First-principles data

[DD-PBE0] V_O in a-In-Ga-Zn-O (In:Ga:Zn = 2:1:3), mean across samples (remark: a learned potential made the glass; not checked against measurements; some of its traps are shallow in r2SCAN, and may ionise in a larger cell): transition level below conduction band (+2/0, between each charge's most stable site) = -0.12 eV
[r2SCAN-D4//rev-vdW-DF2] solid Al(PMe3)Cl3, P21/m phase, molecular solid, 2 formula units in each primitive cell (remark: the same calculation in rev-vdW-DF2 missed its lab check on differences between like compounds; melting and decomposition are ignored; this method overstates metal-organics' vapor pressures, on average over tenfold): log10 of the vapor pressure in Pa (25 °C) = -0.9, log10 of the vapor pressure in Pa (75 °C) = 1.5, log10 of the vapor pressure in Pa (125 °C) = 3.2, log10 of the vapor pressure in Pa (175 °C) = 4.6, sublimation temperature at a vapor pressure of 1 Torr = 365 K